HfMoGe in Pnma (-1% isotropic strain within the (010) plane) was studied in DFT-r2SCAN, where its lowest zone-center optical phonon frequency (negative if imaginary) equals 88.16 cm-1.
Within DFT-r2SCAN, Cu8Ga in I4/mmm (on the lattice of Pd8Ga) is found to have a lowest zone-center optical phonon frequency (negative if imaginary) of 74.60 cm-1.
Cu7Ga in Fm-3m (on the lattice of Cu7Si) was studied in DFT-r2SCAN, where its total EPC strength λ equals 0.179 and its electronic mean free path at room temperature equals 25.57 nm.
TmBi2O4Br in P4/mmm (-1.5% isotropic strain within the (001) plane) was studied in HISS (remark: doubtful: the run may have ended in a false, metastable or unconverged electronic or spin state), where its largest local magnetic moment (spin contribution) equals 1.948 μ_B.
Within r2SCAN-L, VW2B2 in P4/mbm is found to have a ΔEf of -0.50 eV/atom.
In5P2AsN2 in R3m was studied in DFT-HSE06, where its ΔEf equals 0.03 eV/atom.
NiFe in Cmmm was studied in MACE-MPA-0 (machine-learned potential), where its lowest zone-center optical phonon frequency (negative if imaginary) equals 144.7 cm-1.
Within DFT-HSE06, K2BaSnI6 in R3 (-0.8% uniaxial strain along [11-20]) (remark: without LO-TO splitting) is found to have a top zone-centre optical mode of 106 cm-1.